First-principles data

compound & symmetry & functional & remark & highest Γ-point phonon frequency [1/cm] \\
\hline
rhombohedral KNi$_{2}$S$_{3}$ & R$\bar{3}$m & r²SCAN & without LO-TO splitting & 377 \\